K3SrCaY3Mn4O16 (Cm) by r2SCAN → calculated band gap 0.42 eV
hexagonal Zr8B5AsN4 (P6_3/mmc, #194) by r2SCAN, for its lowest face → surface energy 1.57 J/m², work function 5.10 eV
hexagonal Sr2(CN2)F2 (P6_3/mmc, #194) by r2SCAN+rVV10 → magnetic moment 0.00 μB/atom
monoclinic IrOsSbTeSeS (Pc, #7), neutral Te monovacancy by r2SCAN → change of the net moment by a vacancy 0.00 μB
RuIrSb2Te2 (P21) by r2SCAN → magnetic moment 0.00 μB/atom
trigonal YRhMoO6 (P-31c, #163) by r2SCAN → calculated band gap 1.36 eV
orthorhombic SmNiGe (Pnma, #62), no spin by r2SCAN → formation energy -0.78 eV/atom
Lu2SiO4(O2) (C2/c) by r2SCAN → calculated least direct gap 4.55 eV
orthorhombic Pr2SeS2 (Pnma, #62) by r2SCAN+rVV10 → formation energy -2.35 eV/atom
monoclinic Cu(NO3)2 (copper(II) nitrate) (P2_1/c, #14), scheme: MBD-FI, parts: layers by HSE06 without dispersion (on r2SCAN+U+rVV10's structures) → exfoliation energy in HSE06 without a dispersion term -2.8 meV/Å²
orthorhombic ZnTeO3 (zinc tellurite) (Pnma, #62) by r2SCAN+rVV10 → bulk modulus 99 GPa
monoclinic TaTe2I2(11-1) surface (C2/m, #12) by r2SCAN+rVV10 → surface energy 0.17 J/m2